First-principles data

SrCuSi in No. 194 was studied in DFT-r2SCAN, where its ΔHf equals -0.38 eV/atom. The (116) surface of V5B6 in I41/amd was studied in DFT-r2SCAN, where its vacuum work function equals 4.65 eV.